Simulation summary

r²SCAN and HSE06 run on PtRhF₆ [P-1] finished: ε_s = 5.6
r²SCAN and r²SCAN+rVV10 run on CuCd₂GaTe₄ [I-42m] finished: ε_s = 12.1
r²SCAN and r²SCAN+rVV10 run on Rb₂P₃ [Fmmm] finished: ε_s = 7.0
r²SCAN and HSE06 run on AgCu₅F₁₂ [P-1] finished: ε_s = 5.5
DFT (r2SCAN) run on Ba₂AlNbO₆ [Fm-3m] finished: ε_s = 28.0
DFT (r2SCAN) run on cubic perovskite RbCaF₃ finished: ε_s = 13.2
DFT (r2SCAN) run on RbBrO₄ [Pnma] finished: ε_s = 5.8
PBEsol+U run on ZrNbO₄ [I4₁md] finished: ε_s = 41.6
DFT (r2SCAN) run on K₄Be₃O₅ [C2/c] finished: ε_s = 7.8
r²SCAN and r²SCAN+rVV10 run on ZrS₃ [Cmcm] finished: ε_s = 9.9
DFT (r2SCAN) run on Ba2CaB2S6 [C2/m] finished: ε_s = 11.7
r²SCAN and r²SCAN+rVV10 run on Tl4SiS4 [Cc] finished: ε_s = 26.6
r²SCAN and r²SCAN+rVV10 run on HgI2-type ZnCl₂ finished: ε_s = 5.9
r²SCAN+U and HSE06 run on MnCrF4 [P21/c] finished: ε_s = 6.8
DFT (r2SCAN) run on Ag₂MgF₄ [Cmmm] finished: ε_s = 6.4
DFT (r2SCAN) run on half-Heusler TiIrAs [F-43m] finished: ε_s = 24.2
DFT (r2SCAN) run on SrGeN₂ [I-42d] finished: ε_s = 14.4
DFT (r2SCAN) run on Sr₂Nb₂O₇ [C2/m] finished: ε_s = 13.0 [lab value: Sr2Nb2O7 (Cmc21): static permittivity = 48 (at 10 kHz)]
r²SCAN and r²SCAN+rVV10 run on MgCdTe₂ [I-42d] finished: ε_s = 8.6
r²SCAN+U and HSE06 run on SnV₂O₆ [C2/m] finished: ε_s = 23.8
r²SCAN and r²SCAN+rVV10 run on IrSbS₄ [C2/m] finished: ε_s = 14.0
DFT (r2SCAN) run on Sn₃(PO₄)₂ [P2₁/c] finished: ε_s = 8.1
r²SCAN and r²SCAN+rVV10 run on In3AsSe6 [P-1] finished: ε_s = 16.4
DFT (r2SCAN) run on BaSrCaSeO₆ [F-43m] finished: ε_s = 18.6
r²SCAN and r²SCAN+rVV10 run on MgHgSe2 [I-42d] finished: ε_s = 12.7
r²SCAN and r²SCAN+rVV10 run on Ba₂ScAlSe₅ [Cmc2₁] finished: ε_s = 12.9
DFT (r2SCAN) run on Li₃RhH₄ [Cmcm] finished: ε_s = 20.1
r²SCAN and r²SCAN+rVV10 run on GeAsTe [Pnna] finished: ε_s = 12.2
DFT (r2SCAN) run on wurtzite BP finished: ε_s = 8.8 [lab value: BP (phase not stated): static permittivity = 11 (zero frequency)]
DFT (r2SCAN) run on BaBr₂·2H₂O [C2/c] finished: ε_s = 8.6 [lab value: static permittivity = 10.95 (291 K, at 63 MHz, powder value converted to compact solid, high-frequency powder measurement)]
r²SCAN and r²SCAN+rVV10 run on W₂MoSe₂S₄ [P-6m2] finished: ε_s = 11.0
r²SCAN and r²SCAN+rVV10 run on AuSbSe [C2/c] finished: ε_s = 30.7